formula, symmetry, system, functional, result, experiment
GaIn2Cu3Se6, "C2, monoclinic", "Ni_Cu, on the 4c site with fractional coordinates (0.17, 0.5, 0.33)", r2SCAN with HSE06 band edges, unpaired electron number in the q = +1 state 2; unpaired electron number in the q = 0 state 1, -
Zn4TeSe3, "P-43m, cubic", "F_Se, at the chemical potential limit most favorable to the defect", r2SCAN+rVV10 with HSE06 band edges, formation energy in the +1 charge state with the Fermi level at the valence band maximum 0.06 eV; formation energy in the 0 charge state with the Fermi level at the valence band maximum 1.93 eV; formation energy in the -1 charge state with the Fermi level at the valence band maximum 2.98 eV, -
Ga2Sc(001), "Cmmm, orthorhombic", "outermost layer Sc2Ga, subsurface 3 Ga", r²SCAN, work function φ 3.75 eV, -
C2H3CuN4S, "P21/c, monoclinic", -, r2SCAN+rVV10, "layer thickness between outermost atomic planes 7.45 Å; interlayer distance in the bulk crystal 6.68 Å; d_min (interlayer, atom to atom) 2.66 Å", -
w-AlN, -, H_i–Zr_Al center, r²SCAN, "binding energy Eb ((Zr_Al-H_i)^{••} from Zr_Al^{•} + H_i^{•}, energy released on pairing) -0.32 eV; binding energy Eb ((Zr_Al-H_i)^{×} from Zr_Al^{•} + H_i′, energy released on pairing) 1.30 eV; binding energy Eb ((Zr_Al-H_i)′ from Zr_Al^{×} + H_i′, energy released on pairing) 0.79 eV", -
chalcopyrite CuBSe2, -, Si_B, r2SCAN with HSE06 band edges, "zero-phonon transition energy for hole capture by the q = -1 defect 1.31 eV; E_rel (h⁺ capture at q = -1) 0.14 eV; mean phonon energy ħω for hole capture at q = -1 37 meV; Huang–Rhys factor S (lower bound, hole capture, q = -1) 3.8; classical nonradiative hole-trapping barrier (defect charge -1 before capture) 2.46 eV; vertical emission energy for radiative hole capture by the -1 state 1.17 eV", -
AlIn3Cu4Se8(001), "P1, triclinic", "outermost layer Cu, subsurface Se, from the bulk band edges", HSE, ionisation energy 5.71 eV, -
6H-ZnSe(21-30), -, "outermost layer ZnSe, subsurface ZnSe, from the bulk band edges", r²SCAN, ionisation energy 6.03 eV, ZnSe (phase not stated): ionisation energy 6.82 eV (photothreshold)
Ta, Im-3m, "Au migration by the vacancy mechanism, bcc, on Ta's site, paired with a vacancy of Ta", r²SCAN, E_mig for 3D diffusion 1.43 eV; energy of the highest saddle point for an impurity jump 1.43 eV; diffusivity activation energy EA 4.18 eV; vacancy formation energy E_f 3.05 eV; impurity-vacancy binding energy (positive for attraction) 0.29 eV, -
perovskite-type Rh3TmB(111), -, "outermost layer a half layer of B, subsurface TmRh3", r²SCAN, mean in-plane tensile surface stress 1.9 N/m, -
diamond-cubic Ge, Fd-3m, C on Ge's site next to N on Ge's site, HSE, charge-state transition level (0/-) referenced to the VBM 0.36 eV; charge-state transition level (0/-) under the CBM 0.39 eV; charge-state transition level (-/2-) referenced to the VBM 0.54 eV; charge-state transition level (-/2-) under the CBM 0.20 eV; charge-state transition level (2-/3-) referenced to the VBM 0.57 eV; charge-state transition level (2-/3-) under the CBM 0.18 eV, -
La2NiAl4Ge2, I4/mmm, -, r²SCAN, m(La) 0.16 μB; m(Ni) 0.03 μB, -